First-principles data

When beta-MoB (Cmcm) is calculated with r2SCAN, the DOS within ~0.4 eV of EF is 0.402 states/eV per atom.
When a sheet of As (Cmce) (4 layers) is calculated with PBE+D3(BJ) (remark: doubtful: the k-mesh, or the interpolation on it, may be too coarse), the work function is 4.29 eV. In experiments on As (R-3m), the work function is 4.72 eV (photoelectric).
When LiC (Immm) is calculated with LDA, the relative permittivity εr (electronic contribution, averaged over directions) is 3.324 and the mean long-wavelength refractive index is 1.823.
When Ni7Ag (Fm-3m, cubic) is calculated with PBEsol, the unit-cell parameter a is 7.096 angstrom.
When Ga incorporated on the Si sublattice (site 1 of 2) in ScSi2NbO8 (I-4m2, tetragonal) (1 in 6) is calculated with PBEsol (remark: doubtful), the net μ_spin per cell is 0.358 Bohr magnetons and the largest local spin magnetic moment μ_spin is 0.021 Bohr magnetons.
When a neutral missing Cl atom in potassium chloride (Immm, orthorhombic) (under -1% of biaxial strain in the (110) plane, 32-atom cell) is calculated with PBEsol, the average outward displacement of the defect's nearest neighbors is 0.021 angstrom and the maximum displacement of a host atom from its unrelaxed position is 0.027 angstrom.
We ran PBEsol on a neutral missing As atom (site 2 of 6) in InAl5As6 (P1, triclinic) (24-atom cell, from the pure elements) and found that its defect formation energy is 2.53 eV.
We ran PBE on a neutral missing Ta atom in ordered Ta0.5Nb0.5C (P-6m2, hexagonal) (36-atom cell) and found that its DOS within ~0.4 eV of EF is 0.599 states/eV per atom.